Computed values

According to r²SCAN+rVV10, BaLuYSn2Se (Amm2, No. 38) has a crystal density of 6.86 g cm⁻³, an energy relative to the most stable decomposition products of 105 meV atom⁻¹, a cohesive energy of 4.71 eV/atom and a DOS at the Fermi level of 0.47 per eV per atom.